According to vdW-DF-C09, tetragonal CuBa$_4$NaC$_2$O$_{10}$ (space group I$\bar{4}$2m) has a calculated lowest direct bandgap of 1.574 eV. According to N12-SX, cubic Ir$_4$YCa (space group F$\bar{4}$3m) has an electronic density of states near the Fermi level (within about 0.2 eV) of 0.626 states/eV per atom. At the GGA-PBEsol level, rhombohedral Ir$_3$CoSb$_4$TeSe$_3$ (space group R3) shows a C$_{33}$ of 221.6 GPa, a C$_{44}$ of 92.10 GPa, a max. Γ phonon freq. (computed cell) of 244.1 1/cm, a ΔH$_{mix}$ relative to Ir$_4$Sb$_4$TeSe$_3$ (R3) and Co$_4$Sb$_4$TeSe$_3$ (R3) of 21.73 meV atom⁻¹, a Poisson's ratio from the Hill-averaged bulk and shear moduli of 0.250 and a speed of sound (longitudinal, polycrystalline) of 4.852 km s⁻¹. According to r²SCAN, tetragonal Co$_2$RuScC (space group P4/mmm) (+1% biaxial strain in the (001) plane) has a magnetization M of 0.33 μB/atom.